LiCaRuGa3 (space group R3m), -0.75% biaxial strain in the (0001) plane; r2SCAN; lowest optical-branch frequency at the BZ center (negative for an imaginary mode) 114.9 cm⁻¹
ThTlInF6 (space group P-6, No. 174), (0001) biaxial strain, ε = -1.5%; PET-OMat-S (machine-learned potential) (remark: without LO-TO splitting); maximum zone-center phonon frequency (no LO-TO splitting) 432 cm⁻¹